Calculated properties

DFT (r2SCAN) predicts that orthorhombic V2CrPd6 (No. 69) has a ρλ along the worst axis of 37.0 ×10⁻¹⁶ Ω m².
DFT (r2SCAN) predicts that rhombohedral LaNiRh2Ga4 (No. 166) has a ρλ along the worst axis of 28.7 ×10⁻¹⁶ Ω m².
DFT (r2SCAN) gives monoclinic Pd5Sb2Se2 (No. 12) a ρλ along the worst axis of 29.9 ×10⁻¹⁶ Ω m².
DFT (r2SCAN) gives tetragonal Ca4GeAs (No. 123) a ρλ along the worst axis of 33.4 ×10⁻¹⁶ Ω m².